Compound	Space group	Case	Method	Result
B1 caesium bromide	-	hole carriers	r²SCAN+SOC	900 K Seebeck coefficient when doped to 1e+18 carriers per cubic centimeter 867 μV K⁻¹; 900 K Seebeck coefficient when doped to 1e+19 carriers per cubic centimeter 668 μV K⁻¹; 900 K Seebeck coefficient when doped to 1e+20 carriers per cubic centimeter 470 μV K⁻¹; 900 K Seebeck coefficient when doped to 1e+21 carriers per cubic centimeter 273 μV K⁻¹
SbO(AsO4)	P212121, orthorhombic	n-type carriers	HSE06+SOC	900 K Seebeck coefficient when doped to 1e+18 carriers per cubic centimeter -523 μV K⁻¹; 900 K Seebeck coefficient when doped to 1e+19 carriers per cubic centimeter -327 μV K⁻¹; 900 K Seebeck coefficient when doped to 1e+20 carriers per cubic centimeter -147 μV K⁻¹
tetragonal strontium magnesium tungstate	-	n-type carriers	r²SCAN+SOC	900 K Seebeck coefficient when doped to 1e+18 carriers per cubic centimeter -809 μV K⁻¹; 900 K Seebeck coefficient when doped to 1e+19 carriers per cubic centimeter -610 μV K⁻¹; 900 K Seebeck coefficient when doped to 1e+20 carriers per cubic centimeter -412 μV K⁻¹; 900 K Seebeck coefficient when doped to 1e+21 carriers per cubic centimeter -215 μV K⁻¹
zinc-blende MgSe	F-43m	electrons	r²SCAN+SOC	900 K Seebeck coefficient when doped to 1e+18 carriers per cubic centimeter -447 μV K⁻¹; 900 K Seebeck coefficient when doped to 1e+19 carriers per cubic centimeter -255 μV K⁻¹; 900 K Seebeck coefficient when doped to 1e+20 carriers per cubic centimeter -112 μV K⁻¹